Computed values

| Crystal | System | Method | Remark | Result |
|---|---|---|---|---|
| amorphous In-Ga-Zn oxide (In:Ga:Zn = 3:1:1) | defect-free | LAK ΔSCF on r²SCAN geometries | such values missed their lab check; a learned potential made the glass | mean O 1s minus Ga 2p BE difference, change relative to crystalline β-Ga₂O₃ (average of 8 quenched samples) -0.39 eV; Δ⟨E_B(O 1s) − E_B(Ga 2p)⟩ relative to crystalline β-Ga₂O₃, minimum of 8 quenched samples -0.43 eV; Δ⟨BE(O 1s) − BE(Ga 2p)⟩ vs crystalline β-Ga₂O₃, max over 8 quenched samples -0.34 eV; 1 × standard deviation of the change in the average binding-energy difference, O 1s minus Ga 2p, over 8 melt-quenched models 0.04 eV; ensemble-mean change over 8 quenched samples in the average O 1s minus In 3d binding-energy separation relative to crystalline In₂O₃ 0.00 eV; lowest value over 8 quenched samples of the change in the mean O 1s less In 3d binding-energy difference relative to crystalline In₂O₃ -0.07 eV |
| amorphous Ga-Zn oxide (Ga:Zn = 1:1) | defect-free, quenched sample 5 | HSE06 ΔSCF on r²SCAN geometries | such values missed their lab check; a learned potential made the glass | change in the average O 1s − Ga 2p binding energy difference relative to crystalline β-Ga₂O₃ -0.14 eV; shift in mean XPS binding energy difference (O 1s − Zn 2p), referenced to crystalline ZnO -0.13 eV |